[hybrid DFT (HSE06)] TlGeGaF6 (space group P3), in the unit cell of TlSnGaF6: calculated smallest direct gap = 5.889 eV
[GLLB-SC] Ba4AsSe2I (space group P2/m): calculated smallest direct gap = 1.713 eV
[hybrid DFT (HSE06)] CaCO3 (space group C2/m): calculated smallest direct gap = 6.364 eV
[DSH] InGaPoSe2 (space group Cc): calculated smallest direct gap = 2.165 eV
[hybrid DFT (HSE06)] Al2NP (space group P3m1), external pressure of 5 GPa: calculated smallest direct gap = 0.343 eV
[SOGGA] BeZn4Se5 (space group I-4m2): calculated smallest direct gap = 1.646 eV
[hybrid DFT (HSE06)] Sr3Ca2Bi2O2 (space group P-4m2): calculated smallest direct gap = 1.194 eV
[hybrid DFT (HSE06)] SrTiP2O8 (space group C2/m): calculated smallest direct gap = 4.351 eV
[hybrid DFT (HSE06)] GaAl2As3 (space group I-4m2), at 3 GPa: calculated smallest direct gap = 2.227 eV
[RS-DDH] Cs2AgI (space group P4/mmm): calculated smallest direct gap = 2.387 eV
[hybrid DFT (HSE06)] K3AuO (space group Pm-3m): calculated smallest direct gap = 1.517 eV
[HISS] Cd3Al2Te6 (space group R3), in the unit cell of Zn3Al2Te6: calculated smallest direct gap = 2.616 eV